First-principles data

| Compound | Space group | Functional | Unscreened free-carrier plasma energy ħω_p [eV] | Smallest principal Drude plasma energy ħω_p [eV] | Lowest volume plasmon energy E<sub>p</sub> [eV] | Fraction of incident sunlight absorbed by an opaque specimen [%] | Visible transmittance T<sub>vis</sub> at a film thickness of 10 nm [%] | Spectral width of the hyperbolic regime [eV] |
|---|---|---|---|---|---|---|---|---|
| GeSi<sub>2</sub>Sr<sub>2</sub>Zn | P6<sub>3</sub>/mmc | r²SCAN | 3.30 | 1.15 | 12.83 | 54 | 35 | 0.04 |